AlN, N-site Sb, charge +1, spin 1/2, about C3v symmetry, nucleus: Al with 4 N at 1.88 to 1.89 Å, 4.56 Å from the atom with the most spin, mean of 6 alike; HSE06 (remark: the isotropic part lacks core polarization); smallest-magnitude principal component of A(²⁷Al): 0.00 MHz; intermediate-magnitude principal component of A(²⁷Al): 0.29 MHz; aluminum-27 A-tensor principal value with the largest magnitude: 1.20 MHz
α-Al2O3 (R-3c, No. 167), Al-site Re, charge +1, spin 3/2, about C3 symmetry, nucleus: Al with 6 O at 1.85 to 1.97 Å, 3.3 Å from the atom with the most spin, mean of 3 alike; HSE06 (remark: the isotropic part lacks core polarization); smallest-magnitude principal component of A(²⁷Al): 4.66 MHz; intermediate-magnitude principal component of A(²⁷Al): 4.82 MHz; aluminum-27 A-tensor principal value with the largest magnitude: 7.09 MHz